DFT results

Task: estimate the PBEsol result for Ac1 Cu1 F6 (C2/m, no. 12) (at 10 GPa).
Answer: highest Γ-point phonon frequency of the simulation cell 611.7 1/cm and maximum site-projected spin moment 1.106 μB

Q: What does r2SCAN give for Ba1 O9 Sr2 W2 (R3m, no. 160)?
A: The highest Γ-point phonon frequency of the simulation cell is 895.7 1/cm.

Task: estimate the r²SCAN+D3(BJ) result for RbLi2H3 (I4/mmm).
Answer: highest Γ-point phonon frequency of the simulation cell 1048 1/cm

Task: estimate the r2SCAN result for ordered Ga2Sb0.5As0.5Bi (I-4, no. 82).
Answer: highest Γ-point phonon frequency of the simulation cell 235.2 1/cm and alloy formation enthalpy from the I-42d parent compounds Ga2SbBi and Ga2AsBi 5.250 meV per atom

Task: estimate the MACE-MPA-0 (machine-learned potential) result for LaAu4In (F-43m).
Answer: highest Γ-point phonon frequency of the simulation cell 170.9 1/cm

Q: What does MACE-MPA-0 (machine-learned potential) give for Au2CuPSe4 (I-4)?
A: The highest Γ-point phonon frequency of the simulation cell is 265.5 1/cm.

Q: What does r2SCAN give for H2 K2 S1 Te1 (Cm, no. 8)?
A: The highest Γ-point phonon frequency of the simulation cell is 4234 1/cm.

Task: estimate the PET-OMat-S (machine-learned potential) result for Ga2 Hg1 La1 Pd1 (F222, no. 22).
Answer: highest Γ-point phonon frequency of the simulation cell 222.2 1/cm

Q: What does HSE06 give for Br4 Cl2 Cs3 Rb3 (C2, no. 5)?
A: The highest Γ-point phonon frequency of the simulation cell is 110.5 1/cm and the alloy formation enthalpy from the Immm parent compounds Cs3ClBr2 and Rb3ClBr2 is 4.624 meV per atom.

Task: estimate the LDA result for Br4 I2 Na1 Rb2 Rh1 (C2/m, no. 12).
Answer: highest Γ-point phonon frequency of the simulation cell 258.7 1/cm

Task: estimate the PBEsol result for As2 Ba1 Ca8 P4 (P1, no. 1).
Answer: highest Γ-point phonon frequency of the simulation cell 278.7 1/cm, alloy formation enthalpy from the R-3 parent compounds BaCa8As6 and BaCa8P6 1.515 meV per atom and directional harmonic mean hole mass ⟨1/mh*⟩⁻¹ 0.574 m₀

Task: estimate the r2SCAN result for Ag2HgGeTeSSe2 (P1).
Answer: highest Γ-point phonon frequency of the simulation cell 356.4 1/cm and alloy formation enthalpy from the C2 parent compounds Ag2HgGeS2Se2 and Ag2HgGeTe2Se2 6.924 meV per atom

Task: estimate the r2SCAN result for Ge2 Hf1 N4 (I-42d, no. 122).
Answer: highest Γ-point phonon frequency of the simulation cell 820.0 1/cm

Task: estimate the PET-OMat-S (machine-learned potential) result for Pb3 S1 Se2 Sn1 Te1 (Pmm2, no. 25).
Answer: highest Γ-point phonon frequency of the simulation cell 178.9 1/cm

Q: What does r²SCAN+rVV10 give for Sn6SiS4O4 (F-43m)?
A: The highest Γ-point phonon frequency of the simulation cell is 786.5 1/cm.

Task: estimate the r²SCAN+D3(BJ) result for Ga3Al3Te2SeS3 (P31m).
Answer: highest Γ-point phonon frequency of the simulation cell 416.3 1/cm and alloy formation enthalpy from the P3m1 parent compounds GaAlTeS and GaAlSeS -1.680 meV per atom

Q: What does PBEsol give for Ge3 O8 Ti1 (C222, no. 21)?
A: The highest Γ-point phonon frequency of the simulation cell is 808.8 1/cm and the alloy formation enthalpy from the I41/amd parent compounds TiO2 and GeO2 is 13.09 meV per atom.

Q: What does r²SCAN+D3(BJ) give for Nb2O2I3Br (P1)?
A: The highest Γ-point phonon frequency of the simulation cell is 480.6 1/cm and the alloy formation enthalpy from the C2 parent compounds NbOBr2 and NbOI2 is -0.930 meV per atom.

Task: estimate the r2SCAN result for Cl5 F1 Na2 Sn1 (Cm, no. 8).
Answer: highest Γ-point phonon frequency of the simulation cell 451.0 1/cm

Task: estimate the PBEsol result for Br5 Cl1 Pt1 Tl2 (I4mm, no. 107).
Answer: highest Γ-point phonon frequency of the simulation cell 318.3 1/cm

Task: estimate the PET-MAD-S 1.6 (machine-learned potential) result for PdCd2Au (Fmmm).
Answer: highest Γ-point phonon frequency of the simulation cell 169.1 1/cm

Task: estimate the MACE-MPA-0 (machine-learned potential) result for Bi1 Ni3 (Fmmm, no. 69).
Answer: highest Γ-point phonon frequency of the simulation cell 195.7 1/cm

Q: What does r2SCAN give for Ag1 Cu1 Fr2 O4 (Amm2, no. 38)?
A: The highest Γ-point phonon frequency of the simulation cell is 635.4 1/cm and the alloy formation enthalpy from the Cmcm parent compounds FrCuO2 and FrAgO2 is 8.805 meV per atom.

Q: What does PET-OMat-S (machine-learned potential) give for Al1 B1 Ga1 In1 P4 (Pm, no. 6)?
A: The highest Γ-point phonon frequency of the simulation cell is 616.4 1/cm and the alloy formation enthalpy from the Pm parent compounds InGa2AlP4 and InB2AlP4 is 16.70 meV per atom.

Q: What does HSE06 give for cubic zirconia?
A: The highest Γ-point phonon frequency of the simulation cell is 703.3 1/cm.

Task: estimate the PET-OMAD-S (machine-learned potential) result for NbSe (P-6m2).
Answer: highest Γ-point phonon frequency of the simulation cell 259.6 1/cm

Q: What does r2SCAN give for ordered Na0.25Li0.75Cl0.75Br0.25 (Pm-3m, no. 221)?
A: The highest Γ-point phonon frequency of the simulation cell is 254.9 1/cm and the alloy formation enthalpy from the Pm-3m parent compounds Li4Cl3Br and Na4Cl3Br is 15.67 meV per atom.

Q: What does EAM (force field) give for TiCoNi (Imma)?
A: The highest Γ-point phonon frequency of the simulation cell is 408.8 1/cm.

Q: What does PET-OMat-S (machine-learned potential) give for cubic perovskite strontium ferrate(IV) (Pm-3m, no. 221)?
A: The highest Γ-point phonon frequency of the simulation cell is 522.1 1/cm.

Task: estimate the r²SCAN+D4 result for sodium bifluoride (R-3m, no. 166).
Answer: highest Γ-point phonon frequency of the simulation cell 1444 1/cm

Task: estimate the MACE-MPA-0 (machine-learned potential) result for β-HgS (F-43m).
Answer: highest Γ-point phonon frequency of the simulation cell 245.4 1/cm

Task: estimate the r2SCAN result for Bi1 Se1 Zr1 (C2/m, no. 12).
Answer: highest Γ-point phonon frequency of the simulation cell 220.0 1/cm